1. BaNi2Ga5 in Immm: SevenNet-0 (machine-learned potential) bulk modulus 60 GPa
2. W3Mo3Ni2 in P4mm, [001], [110] shear strain component = +4.5%: DFT-PBEsol electronic DOS in a window of about ±0.2 eV centered on the Fermi energy 0.812 states/eV per atom, strain energy 13.97 meV atom⁻¹, shear stress 6.934 GPa
3. CaSn2S3 in P-3m1: DFT-HSE06 theoretical electronic band gap 0.9 eV
4. GaBN2 in Aem2, at 2 GPa: rev-vdW-DF2 (remark: doubtful) me* 0.55 m0